DFT results

Compound; Symmetry; Theory; Result
Ba2HfTe2S2; I4/mmm, tetragonal; r2SCAN + spin-orbit coupling; "spin splitting of the valence band 0.00 meV; linear spin-splitting coefficient for holes 0.00 eV Å; conduction-band spin splitting 0.00 meV; spin-splitting parameter α of the conduction band 0.00 eV Å"
LiNbO3 (LN); R3m, rhombohedral; r2SCAN + spin-orbit coupling; "spin splitting of the valence band 0.00 meV; conduction-band spin splitting 61 meV"
lithium bismuth magnesium oxide (LiBiMgO4); Imma, orthorhombic; r2SCAN + spin-orbit coupling; "spin splitting of the valence band 0.00 meV; linear spin-splitting coefficient for holes 0.00 eV Å; conduction-band spin splitting 0.00 meV; spin-splitting parameter α of the conduction band 0.00 eV Å"
calcium magnesium chloride (CaMgCl4); P2/m, monoclinic; r2SCAN + spin-orbit coupling; "spin splitting of the valence band 0.00 meV; linear spin-splitting coefficient for holes 0.00 eV Å; conduction-band spin splitting 0.00 meV; spin-splitting parameter α of the conduction band 0.00 eV Å"
K3NaNp2O9; P-3m1; r2SCAN + spin-orbit coupling; "spin splitting of the valence band 0.00 meV; linear spin-splitting coefficient for holes 0.00 eV Å; conduction-band spin splitting 0.00 meV; spin-splitting parameter α of the conduction band 0.00 eV Å"
K2Cr4O13; Pc; r2SCAN + spin-orbit coupling; "spin splitting of the valence band 2 meV; conduction-band spin splitting 0.00 meV"
BaSi2P2; P4_2mc, tetragonal; r2SCAN + spin-orbit coupling; "spin splitting of the valence band 0.00 meV; conduction-band spin splitting 0.00 meV"
C15H16O4; P2_1, monoclinic; r2SCAN + spin-orbit coupling; "spin splitting of the valence band 0.00 meV; conduction-band spin splitting 0.00 meV"